First-principles data

With rev-vdW-DF2, we obtain for PbGeSbAs (R3m) a volumetric mass density of 7.041 g cm⁻³, a mean nearest-neighbour (NN) spacing of 2.643 angstrom, a cell parameter a of 3.624 angstrom, a lattice constant c of 29.65 angstrom and an average Sb-site bond length (first coordination sphere) of 2.730 angstrom.